Simulation summary

With r²SCAN, we obtain for Y2ScGaO6 (space group R3) a volume of 12.6 Å³ per atom.

Calculations on NbWAl6 (space group P4/mmm) (at 12 GPa) with r²SCAN yield a density of states within about 0.2 eV of the Fermi level of 0.359 states/eV per atom.